First-principles data

trigonal Ti6O(10-10)/hexagonal gallium nitride (10-10) interface
functional: r2SCAN+rVV10
remark: this method failed a lab check: work of separation
work of separation W_sep: 3.49 J m⁻²

cubic hafnium carbide (100)/cubic holmium monotelluride (100) interface
functional: r2SCAN+rVV10
work of separation W_sep: 1.05 J m⁻²
minimum atom–atom distance between film and substrate: 2.39 Å
contact potential: 0.766 eV

orthorhombic SRO(010)/monoclinic Ba2ZnO3(001) interface
functional: r2SCAN+rVV10
remark: this method failed a lab check: work of separation
work of separation W_sep: 2.64 J m⁻²

a-Ca0.6Ta0.4O1.6/4H-SiC
functional: r2SCAN with hybrid band edges
remark: a learned potential made the glass; this method failed a lab check: barrier for electrons
ΔE_c (Ca0.6Ta0.4O1.6 relative to 4H-SiC): 0.0340 eV